Crystal; Symmetry; Case; Theory; Remark; Result
KTi2F7; Cmmm, no. 65; neutral vacancy on the fluorine sublattice (V_F) (site 1 of 3), calculated in a cell of 30 atoms; DFT-HSE06; -; "DOS near E_F (about ±0.4 eV) 0.021 states/eV per atom; spin polarization around the Fermi energy 99.27 %; total spin moment per cell 7 μB; largest single-site spin moment (m_max) 1.020 μB"
NbMo3S4Se4; P-6m2, no. 187; substitutional antimony on the molybdenum site (Sb_Mo) (next to 3 S and 3 Se), x_Sb = 16.7%; vdW-DF2; -; DOS near E_F (about ±0.4 eV) 0.313 states/eV per atom
Zr2Pt3PdSi4; P-4m2, no. 115; neutral native palladium interstitial (Pd_i), calculated in a cell of 40 atoms; DFT-r2SCAN; -; largest displacement magnitude among host-lattice atoms 1.079 angstrom
Li2ThBr6; P-31m, no. 162; -; rVV10; doubtful; electron effective mass 6.29 m0